First-principles data

Task: estimate the DFT-LDA result for Sc5Ru4In (P4/mmm).
Answer: DOS within ~0.2 eV of E_F 0.655 states/eV per atom

Q: What does r²SCAN give for a slab cut parallel to the (10-10) plane of Bi2Ca6Pd (approximately 7 Å thick, indexed in the unit cell of the ordered structure)?
A: The DOS within ~0.2 eV of E_F is 0.500 states/eV per atom.

Q: What does HSE give for the (001) surface of SrNbO3 (Pnma) (5.7 Å film)?
A: The work function φ is 2.46 eV.

Q: What does r²SCAN give for Al on the Sn site (Al_Sn) in ordered Sn0.1Ge0.9 (No. 119) (sublattice concentration 1/5)?
A: The DOS within ~0.4 eV of E_F is 0.101 states/eV per atom.

Q: What does GGA-PBEsol give for a (0001) slab of Pt2Rh7 (No. 162) (13.2-Å-thick slab)?
A: The work function φ is 5.35 eV.

Task: estimate the r²SCAN result for a neutral missing In atom (v_In) (site 6 of 7) in As3In7NP3 (No. 44) (28-atom supercell) (remark: doubtful: the cell isn't fully relaxed).
Answer: M_tot per cell 2.252 μB and maximum local spin moment 0.799 μB

Q: What does r²SCAN give for Zr on the Ca site (Zr_Ca) in Au4CaMgY2 (No. 166) (sublattice concentration 1/4)?
A: The energy of substitution is 0.54 eV.

Task: estimate the PET-OMat-S (machine-learned potential) result for a neutral Nb vacancy in Nb2GaC (R-3m) (28-atom cell, from the pure elements).
Answer: formation enthalpy 2.89 eV

Q: What does WC give for a (10-11) slab of AlCu6 (No. 166) (11.2-Å-thick slab)?
A: The DOS within ~0.2 eV of E_F is 0.328 states/eV per atom.

Q: What does r²SCAN give for a (010) slab of Ge2Sb2SeTe4 (No. 8) (11.8-Å-thick slab)?
A: The E_vac − E_CBM is 3.94 eV.

Q: What does HSE give for a neutral missing Pd atom (v_Pd) (site 2 of 2) in CrPd6Pt (No. 123) (32-site supercell, all Δμ = 0 relative to the elemental phases) (remark: doubtful: it includes the strain energy of another functional's geometry)?
A: The formation enthalpy is 1.11 eV.

Q: What does optB88-vdW give for Mg on the In site (Mg_In) in AgAuIn (No. 107) (x_Mg = 11.1%)?
A: The DOS within ~0.4 eV of E_F is 0.299 states/eV per atom.

Task: estimate the optPBE-vdW result for Ru substituting for Rh (11-fold site) in ScRh6P4 (P-6) (1 in 18).
Answer: DOS within ~0.4 eV of E_F 0.479 states/eV per atom

Task: estimate the r²SCAN result for Pb on the Ag site (Pb_Ag) in 2H-silver aluminium oxide (sublattice concentration 1/8).
Answer: a-axis lattice constant 2.885 Å, unit-cell parameter c 12.45 Å, average bond length at the dopant site (2 nearest neighbors) 2.301 Å and change in cell volume per atom 1.909 %

Q: What does BLYP give for a neutral Cu vacancy in Mg2IrCu3 (R-3m) (24-atom cell, from the pure elements) (remark: doubtful: it includes the strain energy of another functional's geometry)?
A: The formation enthalpy is 0.85 eV.

Q: What does HISS give for a (101) slab of AgGa2Pt2 (No. 127) (10.5-Å-thick slab)?
A: The DOS within ~0.2 eV of E_F is 0.264 states/eV per atom.